Calculated properties

AgHgITe(211) (Pmma) was studied in r2SCAN+rVV10 (remark: perhaps lowered by a distortion), where its surface energy equals 0.29 J/m2.

Within r²SCAN, strontium pyrotantalate(111) (Fd$\bar{3}$m) is found to have a surface energy of 1.43 J/m2.

Within r²SCAN, F$_{4}$GaIn(011) (P2$_{1}$/c) is found to have a surface energy of 0.35 J/m2.

CaInMgSe$_{8}$Y$_{3}$(102) (Pmc2$_{1}$) was studied in r2SCAN+rVV10, where its surface energy equals 0.72 J/m2.

The (100) surface of HgZn2BeTe4 (P-42m) was studied in r2SCAN+rVV10, where its surface energy equals 0.49 J/m2.

Within r2SCAN+rVV10, Ba$_{10}$O$_{25}$V$_{6}$(10$\bar{1}$1) (P$\bar{6}$) is found to have a surface energy of 0.72 J/m2.

The (211) surface of La2MgAl2O7 (P-421m) was studied in r²SCAN, where its surface energy equals 1.25 J/m2.

The (100) surface of beta-AuSe (C2/m) was studied in r2SCAN+rVV10, where its surface energy equals 0.25 J/m2.

Within r²SCAN, MgRhSn$_{2}$(100) (P2$_{1}$/c) is found to have a surface energy of 0.55 J/m2.

Within r2SCAN+rVV10, the (121) surface of AcSCl (Pbca) is found to have a surface energy of 0.52 J/m2.

Within r²SCAN, LaMgO$_{6}$SrTa(111) (Pc) is found to have a surface energy of 1.39 J/m2.

The (010) surface of GaIrO4 (Cmmm) was studied in r²SCAN, where its surface energy equals 0.74 J/m2.

Se$_{5}$TeW$_{3}$(112) (Cm) was studied in r2SCAN+rVV10, where its surface energy equals 1.03 J/m2.

The (102) surface of MgCdAs4 (F222) was studied in r²SCAN (remark: may be polar), where its surface energy equals 0.64 J/m2.

Within r²SCAN, In$_{3}$N$_{13}$P$_{6}$(10$\bar{1}$1) (R3m) (remark: may be polar) is found to have a surface energy of 1.77 J/m2.

Within PBEsol, Ca$_{2}$Cu$_{2}$Zn(110) (Immm) is found to have a surface energy of 0.76 J/m2.

Within r2SCAN+rVV10, Os$_{2}$TaZr(111) (Fm$\bar{3}$m) is found to have a surface energy of 2.74 J/m2.

Within r2SCAN+rVV10, Hg$_{5}$K$_{16}$Te$_{8}$(203) (P4/mmm) (remark: may be polar) is found to have a surface energy of 0.32 J/m2.

Co$_{2}$Nb$_{3}$NiSi$_{3}$(010) (Pnma) was studied in r²SCAN, where its surface energy equals 2.87 J/m2.

Within r²SCAN, the (10-13) surface of Y2RhAs2 (P63/mmc) is found to have a surface energy of 1.08 J/m2.

The (110) surface of anti-Ruddlesden-Popper Sr4P2O (I4/mmm) was studied in r²SCAN (remark: may be polar), where its surface energy equals 1.21 J/m2.

Within r²SCAN, the (301) surface of Na3BaMo4O12 (Im-3) is found to have a surface energy of 1.22 J/m2.

Within r2SCAN+rVV10, Ca$_{4}$CuI$_{12}$NaRb$_{2}$(001) (C2/m) is found to have a surface energy of 0.10 J/m2.

Within r2SCAN+rVV10, Ru$_{2}$SnZn(21$\bar{3}$0) (P6$_{3}$/mmc) is found to have a surface energy of 1.80 J/m2.

Within r²SCAN, the (001) surface of RbHf4Ta2N9 (Cmcm) (remark: may be polar) is found to have a surface energy of 0.71 J/m2.

Within r²SCAN, BaCaSc2O5(001) (P4/mmm, #123) is found to have a surface energy of 0.89 J/m2.

The (11-20) surface of Cs2PtZn (P-3m1) was studied in r2SCAN+rVV10, where its surface energy equals 0.33 J/m2.

rubidium perrhenate(101) (Pbcn) was studied in r²SCAN, where its surface energy equals 0.16 J/m2.

Within r2SCAN+rVV10, Mg$_{2}$N$_{2}$Ni(11$\bar{2}$0) (R$\bar{3}$m) is found to have a surface energy of 1.29 J/m2.

B$_{2}$N$_{4}$NdY(11$\bar{1}$) (C2) was studied in r²SCAN, where its surface energy equals 1.54 J/m2.

Within r²SCAN, CInZr$_{2}$ MAX phase(20$\bar{2}$1) is found to have a surface energy of 1.84 J/m2.

GeMg$_{12}$Se$_{16}$Zn$_{3}$(110) (I$\bar{4}$3m) was studied in r²SCAN, where its surface energy equals 0.43 J/m2.